Relaxed structures from a DFT study of MgZnO2 (Pmc21) with Al on 6.25% of the Zn sites (1.3×10²¹ cm⁻³); ordered alloy, periodic array of neutral dopants, at the undoped r2SCAN lattice

They can include metastable forms, forms that only their symmetry keeps from distorting, and reference structures, such as a clean host or a free molecule. Many lattices were held, and may come from another functional.

A doped cell (1 Al, 16 Mg, 32 O and 15 Zn atoms), relaxed in r2SCAN on the undoped crystal's lattice:
64
Lattice="6.5291 5.614 5.1527 -6.5291 -5.614 5.1527 6.5291 -5.614 -5.1527" pbc="T T T"
Zn 4.88 -3.729 -2.585
Al 8.162 -3.745 -2.588
O 3.287 -4.71 -1.973
O 6.694 -4.612 -2.025
Mg 0.001 -10.271 0
Zn 1.633 -7.464 -0.004
Mg 0.002 -4.665 0.004
Mg 3.265 -4.666 0.004
Mg 6.533 -4.65 -0.002
Zn 1.633 -1.872 -0.008
Zn 4.883 -1.865 0.006
Zn 8.162 -1.869 0.018
O 0.007 -6.542 0.614
O 3.259 -6.542 0.614
O 1.633 -3.755 0.579
O 4.902 -3.757 0.574
O 8.162 -3.75 0.568
O 0.008 -0.902 0.612
O 3.258 -0.902 0.612
O 6.539 -0.92 0.583
O 9.785 -0.92 0.583
O 1.633 -9.379 0.768
Mg -0.001 -6.579 2.58
Mg 3.267 -6.578 2.58
Zn 8.162 -3.75 2.556
Zn -1.623 -3.744 2.574
Zn 1.633 -3.737 2.571
Zn 4.89 -3.745 2.575
Mg 6.529 -0.963 2.564
Mg 9.794 -0.964 2.564
Mg 0.014 -0.948 2.576
Mg 3.252 -0.949 2.575
Zn 4.912 1.885 2.57
Zn 8.161 1.863 2.585
O 1.633 -7.65 3.092
O 3.101 1.003 3.128
O -1.63 -7.476 3.164
O -3.27 -4.687 3.191
O 0.011 -4.714 3.179
O 3.255 -4.714 3.179
O 6.537 -4.688 3.19
O 1.633 -1.854 3.168
O 8.162 -1.873 3.174
O -1.619 -1.845 3.154
O 4.885 -1.845 3.154
O 6.506 0.904 3.181
Zn -1.631 -1.866 5.148
Zn 4.897 -1.866 5.148
Mg -3.263 -4.657 5.154
Mg 0.001 -4.652 5.151
Mg 3.265 -4.653 5.151
Zn 1.633 -1.872 5.161
Mg 3.263 0.964 5.151
Zn 4.912 3.75 5.159
O -1.641 -3.753 5.743
O 1.633 -3.753 5.747
O 4.907 -3.754 5.742
O -0.003 -0.899 5.74
O 3.269 -0.899 5.741
O 4.894 1.858 5.727
Mg 0.001 -0.948 7.72
Mg 3.265 -0.947 7.721
O -1.633 -1.862 8.316
O 1.633 -1.859 8.306
